DFT results

harmonic transition-state theory on RPBE//rev-vdW-DF2 gives the reaction (CH3)2NNH2* → CH3N(CH2)NH2* + H* on Ru(0001) precovered with 9.8 CO per nm² (1.02 nm² cell) (remark: the layer rearranges into a higher form than its reference, and a lower one may exist; any barrier to entering the layer is left out; may be too fast, as any rise to the separated fragments isn't counted) a base-10 logarithm of the reaction probability per incident gas molecule at 300 °C, if not blocked by the layer of -20.4.

harmonic transition-state theory on r2SCAN+rVV10//rev-vdW-DF2 gives Ir(acac)(CO)$_{2}$* = Ir(acac)(CO)* + CO* on H-covered Ir(211), 5.5 H per nm² (1.82 nm² cell, acac: acetylacetonate) (remark: the same calculation in rev-vdW-DF2 missed its lab check on clean surfaces' barriers; may be too fast, as any rise to the separated fragments isn't counted) a base-10 logarithm of the reaction probability per incident gas molecule at 300 °C, if not blocked by the layer of 0.0.

harmonic transition-state theory on optB88-vdW//rev-vdW-DF2 gives N$_{2}$H$_{4}$* → 2 NH$_{2}$* on C$_{6}$H$_{6}$-precovered Mo(321) (1.2 C$_{6}$H$_{6}$/nm²) (supercell area of 1.67 nm²) (remark: the same calculation in rev-vdW-DF2 missed its lab check on clean surfaces' barriers; any barrier to entering the layer is left out; no saddle was found on the path) a base-10 logarithm of the reaction probability per incident gas molecule at 300 °C, if not blocked by the layer of 0.0.

harmonic transition-state theory on rev-vdW-DF2 predicts that (CH3)2NNH2* → CH3N(CH2)NH2* + H* on EtCp-precovered Rh(111) (1.9 EtCp/nm²) (1.57 nm² surface supercell) (remark: this method missed its lab check on clean surfaces' barriers; any barrier to entering the layer is left out; may be too fast, as any rise to the separated fragments isn't counted) has a base-10 logarithm of the reaction probability per incident gas molecule at 300 °C, if not blocked by the layer of -0.6.